DFT results

At the B3LYP-D4/C-PCM level, the first transition state in the aqueous cleavage of the Ge-O bond of Ge(OH)3-OSiH3 (a cluster model of SiGe's oxide) by H3PO4 (1 further explicit water, etchant at 1 mol/L, associative path; at this point: Ge-O forms) shows a Ge-O distance (bond to the leaving group) of 1.784 Å, a magnitude of the imaginary frequency of 70 cm-1, a Ge-O distance (forming bond) of 2.519 Å and an angle between the forming bond and the bond to the leaving group of 177 degrees.